Ti3NbC2 (space group Imm2), Ta substituting for Ti (site 2 of 3), 16.7% Ta; GGA-PBEsol; density of states within about 0.4 eV of the Fermi energy 0.657 states/eV per atom
Ag (space group Fm-3m), Li substituting for Ag, 12.5% Li; GGA-PBE; density of states within about 0.4 eV of the Fermi energy 0.302 states/eV per atom
ZrHfCO (space group R3m, no. 160); DFT-LDA; density of states within about 0.4 eV of the Fermi energy 0.289 states/eV per atom
TiHfCN (space group R3m), S substituting for C, 1 in 7; DFT-LDA; density of states within about 0.4 eV of the Fermi energy 0.302 states/eV per atom
R8 germanium (space group R-3, no. 148), Sn_Ge center (site 1 of 2), x_Sn = 12.5%; RPBE (remark: doubtful: the cells may differ in a second way, such as a distortion that only some of them made, so their differences needn't come from the stated change); density of states within about 0.4 eV of the Fermi energy 0.238 states/eV per atom
TiZrHfCN2 (space group Amm2, no. 38); revTPSS (remark: doubtful: the k-mesh, or the interpolation on it, may be too coarse); density of states within about 0.4 eV of the Fermi energy 0.294 states/eV per atom
ZnCoFe2 (space group P4/mmm, no. 123), Cr_Fe center, x_Cr = 25%; GGA-PBEsol; density of states within about 0.4 eV of the Fermi energy 1.142 states/eV per atom; spin polarization ratio near the Fermi energy 5.49 %; net spin magnetisation per cell 10.18 μ_B; maximum spin magnetic moment on a single atom 2.427 μ_B
Al4CuRu (space group R-3m, no. 166), Sn_Al center (10-fold site), 1 out of 16; GGA-PBEsol; density of states within about 0.4 eV of the Fermi energy 0.386 states/eV per atom
Ge2Si3C3Sn2 (space group P3m1, no. 156), P_Sn center (3-fold site), 1 out of 6; GGA-PBE; density of states within about 0.4 eV of the Fermi energy 0.194 states/eV per atom
In4BAs2Sb3 (space group Cm, no. 8), Pb_In center (next to 4 Sb), 1 out of 12; GGA-PBEsol; density of states within about 0.4 eV of the Fermi energy 0.167 states/eV per atom
CrW4N5 (space group Amm2, no. 38), O_N center (site 3 of 5), x_O = 10%; GGA-PBEsol; density of states within about 0.4 eV of the Fermi energy 0.573 states/eV per atom; spin polarization ratio near the Fermi energy 18.90 %; net spin magnetisation per cell 3.954 μ_B
Ta2Se3S (space group P3m1), neutral Ta vacancy (next to 6 Se), 24-atom cell; DFT-LDA; density of states within about 0.4 eV of the Fermi energy 0.522 states/eV per atom
Zr3C2N (space group P-31m, no. 162), S_C center (site 1 of 3), 1 out of 12; vdW-DF-C09; density of states within about 0.4 eV of the Fermi energy 0.344 states/eV per atom
NbW2CN2 (space group P3m1); DFT-LDA; density of states within about 0.4 eV of the Fermi energy 0.291 states/eV per atom
PtCuAl4 (space group P4/mmm), neutral Pt interstitial, 24-atom cell; r2SCAN+rVV10; density of states within about 0.4 eV of the Fermi energy 0.316 states/eV per atom
KP2 (space group Fd-3m); r²SCAN (remark: doubtful); density of states within about 0.4 eV of the Fermi energy 0.575 states/eV per atom
LiZn (space group Cmmm); WC; density of states within about 0.4 eV of the Fermi energy 0.308 states/eV per atom
La2Sb (space group I4/mmm), neutral Sb vacancy, 30-atom cell; GGA-PBEsol; density of states within about 0.4 eV of the Fermi energy 1.246 states/eV per atom
pyrite cobalt disulfide, Se_S center, x_Se = 12.5%; r²SCAN; density of states within about 0.4 eV of the Fermi energy 0.310 states/eV per atom; spin polarization ratio near the Fermi energy 99.84 %; maximum spin magnetic moment on a single atom 1.181 μ_B
Nb2S3Se (space group P3m1, no. 156), Ta_Nb center (site 4 of 4), x_Ta = 8.33%; PBE+D3(BJ) (remark: doubtful); density of states within about 0.4 eV of the Fermi energy 0.682 states/eV per atom
Sn2Ge3Si7 (space group P3m1), P substituting for Si (site 6 of 7), 14.3% P; rVV10; density of states within about 0.4 eV of the Fermi energy 0.183 states/eV per atom
MoTaS4 (space group P-6m2, no. 187), at a (0001) biaxial strain of +1%; PBE+D3(BJ); density of states within about 0.4 eV of the Fermi energy 0.334 states/eV per atom
LiIn2Ag (space group P4/mmm); optB88-vdW; density of states within about 0.4 eV of the Fermi energy 0.336 states/eV per atom
Hg2La (space group P6/mmm, no. 191), Sr_La center, doped at 1 in 12, biaxially strained by -3% in the (0001) plane; GGA-PBE; density of states within about 0.4 eV of the Fermi energy 0.802 states/eV per atom